DFT results

Calculations on ScRhNiLi [#216] with HSE06 hybrid DFT yield a theoretical bandgap of 0.00 eV.

Calculations on RbLiWO4 [#82] with PET-OMat-S (machine-learned potential) yield a B0 of 19 GPa.